Relaxed structures from a DFT study of the Cd vacancy at the Te core of the 30° Shockley partial in CdTe (F-43m)

They can include metastable forms and reference structures, such as a clean host or a free molecule. Learned potentials proposed many of the starting structures, and made any amorphous part.

The defect in the dipole's cell (Cd287Te288, charge +1, net moment 1 μB), relaxed in r2SCAN:
575
Lattice="24.8616 -22.7179 1.0841 23.4425 22.7179 -1.3517 0 0 18.5481" pbc="T T T"
Te 14.411 10.85 -0.662
Cd 33.185 11.871 -0.673
Te 30.526 10.885 -0.554
Te 19.821 7.059 -0.486
Te 27.89 7.085 -0.454
Cd 30.545 8.057 -0.53
Te 22.486 10.849 -0.487
Cd 17.097 11.777 -0.55
Cd 25.161 11.804 -0.489
Te 17.129 14.638 -0.548
Te 25.186 14.646 -0.467
Cd 19.822 15.564 -0.469
Cd 27.862 15.615 -0.514
Cd 27.954 4.253 -0.358
Cd 22.493 8.002 -0.446
Te 19.892 18.416 -0.386
Te 27.934 18.453 -0.434
Cd 22.588 19.376 -0.363
Te 30.857 -0.512 -0.135
Cd 25.509 0.465 -0.142
Cd 33.471 0.509 -0.138
Te 20.355 -4.253 0.127
Cd 31.092 -3.352 0.107
Cd 23.015 -3.313 0.057
Te 36.623 -4.202 0.203
Cd 36.601 -7.087 0.324
Cd 15.025 -3.195 0.308
Te 17.767 -8.036 0.35
Cd 12.378 -6.976 0.555
Te 12.327 -4.153 0.579
Cd 39.335 -3.381 0.608
Te 9.738 -8.025 0.722
Cd 7.17 -3.274 0.824
Te 39.602 -0.503 0.915
Te 47.615 -0.498 0.889
Te 7.448 -0.443 0.856
Cd 44.964 0.47 0.931
Cd 4.766 0.48 1.027
Te 4.931 3.315 1.311
Cd 7.653 4.219 1.3
Cd 39.961 4.373 1.327
Te 7.679 7.077 1.439
Te 39.937 7.176 1.41
Cd 37.235 0.753 1.569
Te 37.259 3.509 1.639
Cd 10.376 8.005 1.576
Cd 34.538 8.129 1.625
Te 34.533 10.943 1.638
Cd 13.073 11.805 1.646
Te 13.147 3.217 1.668
Te 15.776 7.066 1.737
Cd 15.801 4.204 1.78
Te 31.901 7.113 1.786
Cd 18.457 7.996 1.818
Te 18.455 10.852 1.774
Te 26.507 10.862 1.828
Cd 21.137 11.788 1.828
Cd 29.175 11.826 1.768
Te 21.172 14.638 1.846
Te 29.182 14.659 1.8
Te 21.258 3.298 1.94
Cd 31.93 4.291 1.87
Te 23.86 7.074 1.878
Cd 26.527 8.025 1.861
Cd 23.855 15.592 1.856
Te 23.936 18.436 1.94
Cd 26.622 19.415 1.897
Te 29.304 3.289 1.969
Cd 23.925 4.234 1.97
Te 18.787 -0.474 2.132
Cd 13.689 0.376 2.098
Cd 21.444 0.465 2.14
Te 26.85 -0.494 2.195
Te 34.864 -0.503 2.191
Cd 29.502 0.462 2.174
Cd 24.423 -18.449 2.449
Te 24.369 -4.256 2.387
Te 32.492 -4.267 2.44
Cd 18.98 -3.288 2.426
Cd 27.042 -3.329 2.374
Te 21.735 -19.419 2.516
Te 24.485 -15.612 2.532
Cd 27.173 -14.663 2.511
Te 27.185 -11.821 2.528
Cd 29.874 -10.896 2.548
Te 21.778 -8.025 2.546
Te 29.853 -8.045 2.496
Cd 24.453 -7.091 2.488
Cd 35.182 -3.372 2.485
Cd 19.181 -14.612 2.627
Te 35.249 -11.85 2.634
Cd 21.827 -10.855 2.572
Cd 32.539 -7.13 2.556
Te 16.335 -4.269 2.591
Te 19.147 -11.792 2.675
Te 37.948 -8.039 2.658
Cd 16.408 -7.086 2.661
Cd 13.761 -10.82 2.82
Te 13.725 -8 2.845
Cd 40.648 -7.148 2.853
Te 40.707 -4.28 2.926
Cd 8.406 -7.083 3.05
Cd 43.424 -3.365 3.019
Cd 11.1 -3.26 3.01
Te 8.436 -4.256 3.142
Te 43.611 -0.515 3.235
Cd 40.996 0.511 3.242
Te 11.211 -0.455 3.308
Cd 8.601 0.557 3.271
Te 3.413 -0.464 3.373
Cd 0.735 0.47 3.445
Te 41.201 3.315 3.626
Te 8.973 3.355 3.67
Cd 38.589 8.133 3.729
Cd 11.729 4.227 3.884
Te 11.71 7.079 3.919
Te 35.907 7.212 3.932
Cd 35.859 4.415 3.968
Cd 14.41 7.983 4.045
Te 14.414 10.852 3.978
Cd 33.173 11.861 3.966
Te 17.221 3.308 4.146
Cd 30.536 8.05 4.106
Te 30.516 10.879 4.083
Cd 17.101 11.777 4.089
Cd 25.162 11.805 4.148
Te 17.135 14.638 4.089
Cd 27.859 15.613 4.127
Te 33.287 3.318 4.193
Cd 19.893 4.243 4.246
Te 19.823 7.084 4.155
Te 27.88 7.078 4.183
Cd 22.501 8.012 4.192
Te 22.486 10.856 4.151
Te 25.184 14.647 4.173
Cd 19.828 15.566 4.165
Te 19.905 18.418 4.247
Te 27.922 18.452 4.215
Te 25.286 3.288 4.305
Cd 27.941 4.244 4.279
Cd 22.603 19.381 4.262
Te 22.794 -0.478 4.493
Te 30.865 -0.512 4.504
Cd 17.578 0.506 4.494
Cd 25.461 0.455 4.49
Cd 33.477 0.512 4.499
Te 14.952 -0.491 4.567
Cd 28.46 -18.462 4.725
Te 28.418 -4.271 4.7
Cd 31.096 -3.351 4.743
Cd 22.992 -3.307 4.691
Te 25.76 -19.41 4.751
Cd 20.446 -18.436 4.844
Te 28.515 -15.618 4.819
Cd 31.218 -14.697 4.85
Cd 25.842 -10.88 4.846
Te 25.808 -8.04 4.805
Cd 28.489 -7.116 4.809
Te 20.324 -4.244 4.756
Te 36.62 -4.208 4.84
Te 20.48 -15.607 4.934
Cd 23.164 -14.654 4.855
Te 23.161 -11.82 4.884
Te 31.225 -11.841 4.867
Te 33.916 -8.05 4.883
Cd 20.416 -7.074 4.857
Cd 15.026 -3.287 4.917
Cd 33.919 -10.92 4.959
Cd 17.796 -10.837 4.994
Te 17.742 -8.013 4.991
Cd 36.597 -7.093 4.962
Te 15.114 -11.769 5.127
Cd 12.417 -7.117 5.213
Cd 39.332 -3.384 5.244
Te 12.4 -4.301 5.291
Te 9.733 -8.037 5.36
Cd 7.155 -3.283 5.48
Te 39.597 -0.505 5.55
Te 47.652 -0.492 5.481
Cd 44.992 0.467 5.548
Te 7.393 -0.45 5.661
Cd 12.513 0.397 5.743
Cd 4.717 0.484 5.742
Te 4.921 3.32 5.97
Cd 7.632 4.25 6
Cd 39.96 4.373 5.955
Te 39.934 7.176 6.027
Te 7.68 7.095 6.107
Cd 37.232 0.754 6.204
Te 13.025 3.208 6.221
Te 37.257 3.51 6.273
Cd 10.399 7.958 6.274
Cd 34.536 8.117 6.26
Te 34.534 10.929 6.27
Cd 13.069 11.797 6.287
Cd 15.742 4.113 6.42
Te 15.738 6.995 6.377
Te 31.898 7.105 6.419
Te 18.436 10.819 6.414
Cd 29.169 11.822 6.407
Te 29.182 14.656 6.439
Cd 31.928 4.283 6.504
Te 23.853 7.069 6.517
Cd 18.415 7.957 6.464
Cd 26.521 8.019 6.499
Te 26.501 10.857 6.466
Cd 21.118 11.766 6.467
Te 21.157 14.618 6.484
Cd 23.838 15.577 6.494
Cd 26.597 19.394 6.543
Te 21.247 3.293 6.59
Te 29.3 3.283 6.602
Cd 23.918 4.23 6.615
Te 23.913 18.422 6.579
Te 26.841 -0.5 6.814
Te 34.864 -0.504 6.829
Cd 21.461 0.464 6.824
Cd 29.494 0.456 6.803
Te 18.794 -0.481 6.872
Te 24.367 -4.261 7.006
Cd 27.04 -3.333 7.005
Te 21.744 -19.421 7.149
Cd 24.434 -18.455 7.075
Cd 27.177 -14.672 7.137
Te 29.853 -8.05 7.132
Cd 24.451 -7.096 7.117
Te 32.492 -4.268 7.076
Cd 35.182 -3.373 7.122
Cd 18.973 -3.313 7.079
Te 24.488 -15.618 7.164
Te 27.185 -11.828 7.162
Cd 21.826 -10.858 7.201
Cd 29.873 -10.902 7.179
Te 21.775 -8.029 7.168
Cd 32.537 -7.13 7.187
Cd 19.179 -14.615 7.258
Te 35.254 -11.885 7.288
Te 19.145 -11.795 7.297
Te 37.947 -8.047 7.296
Cd 16.404 -7.056 7.319
Te 16.308 -4.234 7.284
Cd 13.772 -10.859 7.47
Te 13.745 -8.042 7.53
Cd 40.646 -7.152 7.488
Te 40.706 -4.284 7.56
Cd 43.422 -3.363 7.646
Cd 11.132 -3.303 7.634
Cd 8.41 -7.092 7.692
Te 8.454 -4.262 7.785
Te 43.614 -0.513 7.848
Cd 40.998 0.515 7.867
Te 3.339 -0.482 8.034
Cd 8.764 0.478 8.011
Te 11.447 -0.549 8.133
Cd 0.676 0.476 8.086
Te 8.975 3.295 8.338
Te 41.197 3.32 8.258
Cd 38.595 8.091 8.363
Cd 11.745 4.029 8.613
Cd 35.854 4.404 8.605
Te 11.729 6.935 8.588
Te 35.903 7.2 8.568
Te 14.403 10.819 8.614
Cd 33.171 11.824 8.601
Cd 14.394 7.948 8.692
Cd 30.534 8.035 8.741
Te 30.508 10.861 8.718
Cd 17.087 11.759 8.726
Te 17.122 14.622 8.725
Te 17.127 3.262 8.803
Te 33.281 3.311 8.829
Te 19.792 7.038 8.791
Te 27.877 7.07 8.817
Cd 22.47 7.983 8.828
Te 22.469 10.831 8.787
Cd 25.144 11.788 8.784
Te 25.169 14.631 8.809
Cd 19.813 15.555 8.8
Cd 27.844 15.598 8.764
Te 25.291 3.283 8.939
Cd 19.823 4.186 8.886
Cd 27.945 4.239 8.914
Te 19.882 18.408 8.882
Te 27.907 18.437 8.855
Cd 22.575 19.372 8.897
Te 22.836 -0.493 9.135
Te 30.857 -0.516 9.137
Cd 17.284 0.437 9.105
Cd 25.494 0.454 9.128
Cd 33.471 0.505 9.135
Te 28.413 -4.275 9.334
Cd 23.015 -3.323 9.323
Te 25.745 -19.409 9.395
Cd 28.442 -18.455 9.375
Te 25.804 -8.041 9.439
Cd 28.486 -7.12 9.443
Te 20.353 -4.267 9.383
Cd 31.092 -3.355 9.379
Cd 20.445 -18.436 9.473
Te 28.502 -15.613 9.46
Cd 23.163 -14.654 9.485
Cd 31.196 -14.678 9.502
Te 23.156 -11.819 9.517
Te 31.22 -11.827 9.508
Cd 25.839 -10.881 9.478
Te 33.915 -8.04 9.517
Cd 20.431 -7.094 9.494
Te 36.623 -4.205 9.476
Te 14.613 -0.571 9.491
Te 20.478 -15.607 9.566
Cd 17.805 -10.854 9.625
Cd 33.914 -10.905 9.586
Te 17.759 -8.032 9.618
Cd 36.599 -7.091 9.597
Cd 14.982 -3.355 9.666
Te 15.133 -11.815 9.76
Cd 12.391 -7.153 9.876
Cd 39.335 -3.381 9.879
Te 9.714 -8.076 9.999
Te 12.338 -4.343 9.987
Cd 7.147 -3.321 10.125
Te 47.601 -0.5 10.112
Te 39.604 -0.502 10.182
Cd 44.952 0.471 10.182
Te 7.35 -0.481 10.296
Cd 4.681 0.488 10.36
Te 4.912 3.317 10.611
Cd 39.959 4.37 10.596
Cd 7.63 4.236 10.671
Te 7.672 7.086 10.735
Te 39.932 7.173 10.678
Cd 37.235 0.75 10.837
Te 37.256 3.505 10.91
Cd 10.385 7.972 10.862
Cd 34.533 8.1 10.9
Te 34.53 10.91 10.911
Cd 13.068 11.796 10.918
Te 13.08 3.139 11.037
Te 15.748 7.015 11.028
Cd 29.156 11.789 11.043
Cd 15.753 4.145 11.145
Cd 31.927 4.276 11.143
Te 23.844 7.057 11.149
Te 31.894 7.097 11.058
Cd 18.427 7.963 11.107
Cd 26.513 8.003 11.134
Te 18.437 10.823 11.05
Te 26.487 10.84 11.101
Cd 21.118 11.766 11.103
Te 21.149 14.617 11.119
Te 29.151 14.62 11.077
Cd 23.83 15.574 11.129
Te 21.239 3.285 11.213
Te 29.3 3.28 11.24
Cd 23.91 4.218 11.243
Te 23.889 18.419 11.211
Cd 26.568 19.398 11.173
Te 18.766 -0.502 11.403
Cd 21.429 0.454 11.414
Cd 29.5 0.454 11.444
Te 26.848 -0.502 11.459
Te 34.864 -0.505 11.464
Cd 27.042 -3.336 11.643
Cd 24.418 -18.446 11.715
Te 24.369 -4.262 11.652
Te 32.491 -4.269 11.713
Cd 19.007 -3.317 11.697
Te 21.73 -19.419 11.786
Te 24.48 -15.611 11.801
Cd 27.168 -14.661 11.778
Te 27.18 -11.82 11.799
Cd 21.825 -10.861 11.841
Cd 29.871 -10.898 11.825
Te 21.778 -8.032 11.814
Te 29.851 -8.047 11.771
Cd 24.453 -7.097 11.756
Cd 32.537 -7.131 11.826
Cd 35.181 -3.374 11.758
Cd 19.178 -14.619 11.894
Te 35.25 -11.876 11.908
Te 19.144 -11.8 11.938
Te 37.945 -8.048 11.93
Te 16.373 -4.302 11.925
Cd 16.429 -7.12 11.964
Cd 13.627 0.439 11.961
Cd 13.783 -10.93 12.098
Te 13.778 -8.12 12.135
Cd 40.644 -7.153 12.124
Te 40.702 -4.285 12.198
Cd 8.382 -7.163 12.334
Cd 43.417 -3.364 12.288
Te 8.386 -4.339 12.44
Cd 11.084 -3.507 12.403
Te 43.61 -0.514 12.497
Cd 40.994 0.511 12.511
Te 3.275 -0.477 12.641
Cd 0.622 0.483 12.705
Cd 8.444 0.551 12.705
Te 41.194 3.316 12.899
Te 9.01 3.316 12.975
Cd 38.594 8.103 13.015
Te 11.011 -0.676 13.111
Cd 35.858 4.404 13.244
Te 11.708 7.053 13.209
Te 35.905 7.2 13.21
Cd 33.171 11.822 13.242
Cd 14.401 7.979 13.337
Te 14.409 10.849 13.251
Cd 11.816 4.198 13.366
Te 19.818 7.068 13.43
Cd 30.533 8.033 13.38
Te 22.474 10.842 13.424
Te 30.509 10.859 13.357
Cd 17.096 11.772 13.364
Cd 25.149 11.786 13.423
Te 17.127 14.633 13.362
Te 25.155 14.625 13.446
Cd 19.819 15.561 13.44
Cd 27.828 15.578 13.402
Te 17.216 3.266 13.451
Te 33.284 3.313 13.469
Cd 19.868 4.222 13.527
Te 27.876 7.069 13.454
Cd 22.493 7.999 13.466
Te 19.886 18.414 13.522
Te 27.854 18.413 13.484
Cd 22.579 19.38 13.541
Te 25.286 3.284 13.572
Cd 27.941 4.237 13.55
Te 22.804 -0.482 13.752
Te 30.863 -0.514 13.776
Cd 17.488 0.413 13.758
Cd 25.467 0.453 13.754
Cd 33.477 0.507 13.773
Te 25.731 -19.405 14.03
Cd 28.428 -18.443 14.01
Te 20.345 -4.252 14.032
Te 28.415 -4.27 13.974
Cd 31.094 -3.353 14.016
Cd 23.006 -3.309 13.962
Cd 20.438 -18.435 14.113
Te 28.502 -15.603 14.094
Cd 23.158 -14.652 14.126
Cd 31.21 -14.694 14.148
Te 31.221 -11.838 14.146
Cd 25.837 -10.878 14.119
Te 25.805 -8.039 14.079
Cd 20.43 -7.079 14.134
Cd 28.485 -7.114 14.081
Te 36.621 -4.206 14.113
Te 20.475 -15.607 14.205
Te 23.156 -11.818 14.157
Cd 33.916 -10.918 14.223
Te 33.915 -8.048 14.153
Cd 36.597 -7.093 14.233
Cd 15.102 -3.181 14.22
Cd 17.804 -10.869 14.271
Te 17.77 -8.05 14.277
Te 14.899 -0.406 14.275
Te 15.124 -11.802 14.431
Cd 12.446 -7.268 14.484
Cd 39.333 -3.383 14.518
Te 9.734 -8.079 14.638
Te 12.552 -4.468 14.558
Cd 7.078 -3.34 14.754
Te 39.603 -0.504 14.827
Te 47.613 -0.493 14.77
Cd 44.961 0.468 14.828
Te 7.082 -0.506 14.921
Cd 4.478 0.543 15.012
Te 4.902 3.342 15.245
Cd 39.96 4.369 15.237
Cd 7.658 4.206 15.304
Te 39.936 7.171 15.32
Te 7.678 7.066 15.384
Cd 37.236 0.751 15.481
Te 13.122 3.043 15.549
Cd 10.386 7.979 15.537
Cd 34.537 8.113 15.539
Te 37.257 3.507 15.551
Te 34.536 10.924 15.554
Cd 13.067 11.805 15.558
Cd 15.688 4.146 15.707
Te 15.766 7.029 15.651
Te 31.898 7.104 15.697
Cd 18.436 7.977 15.741
Te 18.445 10.837 15.688
Te 26.505 10.858 15.739
Cd 21.126 11.774 15.743
Cd 29.173 11.817 15.681
Te 29.18 14.65 15.707
Cd 31.929 4.283 15.78
Te 23.863 7.075 15.789
Cd 26.53 8.022 15.774
Te 21.154 14.624 15.759
Cd 23.835 15.577 15.772
Cd 26.576 19.389 15.822
Te 11.347 -0.55 15.902
Te 21.268 3.299 15.857
Te 29.301 3.285 15.877
Cd 23.93 4.237 15.886
Te 23.894 18.421 15.855
Te 18.851 -0.475 16.128
Te 26.843 -0.495 16.086
Te 34.865 -0.503 16.105
Cd 21.49 0.47 16.092
Cd 29.496 0.457 16.077
Te 24.369 -4.256 16.287
Te 32.49 -4.265 16.35
Cd 27.04 -3.328 16.281
Te 21.726 -19.419 16.425
Cd 24.411 -18.444 16.353
Te 24.478 -15.608 16.44
Cd 27.167 -14.663 16.416
Te 27.18 -11.82 16.438
Te 29.851 -8.042 16.407
Cd 24.453 -7.091 16.395
Cd 35.182 -3.372 16.395
Cd 18.996 -3.291 16.356
Cd 19.183 -14.622 16.538
Cd 21.828 -10.856 16.481
Cd 29.869 -10.893 16.455
Te 21.779 -8.027 16.453
Cd 32.537 -7.127 16.458
Te 16.362 -4.269 16.546
Te 35.249 -11.868 16.556
Te 19.151 -11.804 16.582
Te 37.946 -8.04 16.568
Cd 16.417 -7.075 16.587
Cd 11.106 -3.299 16.697
Cd 13.778 -10.875 16.771
Te 13.763 -8.062 16.843
Cd 40.646 -7.149 16.762
Te 40.706 -4.281 16.836
Cd 43.422 -3.361 16.928
Cd 8.406 -7.099 16.959
Te 8.445 -4.273 17.027
Cd 8.815 0.422 16.976
Te 43.617 -0.512 17.143
Cd 41 0.512 17.152
Te 3.265 -0.488 17.345
Cd 0.618 0.485 17.386
Te 41.197 3.317 17.54
Te 9.063 3.227 17.582
Cd 38.594 8.105 17.653
Cd 11.847 4.114 17.765
Te 35.905 7.205 17.849
Cd 35.856 4.409 17.883
Te 11.73 7 17.851
Cd 14.403 7.979 17.946
Te 17.187 3.268 18.045
Te 33.283 3.316 18.107
Te 14.653 -0.514 18.225
Te 25.302 3.294 18.214
Cd 19.849 4.203 18.152
Te 22.856 -0.483 18.413
Cd 17.284 0.415 18.359
Cd 28.426 -18.444 18.649
Te 28.412 -4.268 18.612
Te 25.729 -19.402 18.666
Te 28.498 -15.603 18.735
Te 25.805 -8.036 18.718
Cd 28.486 -7.113 18.72
Cd 20.442 -18.435 18.756
Te 20.48 -15.606 18.85
Cd 23.163 -14.651 18.769
Cd 31.197 -14.676 18.766
Te 23.158 -11.816 18.798
Te 31.219 -11.824 18.777
Cd 25.84 -10.876 18.758
Te 33.914 -8.03 18.79
Cd 20.432 -7.078 18.775
Cd 17.809 -10.855 18.907
Cd 33.91 -10.893 18.856
Te 15.133 -11.8 19.07
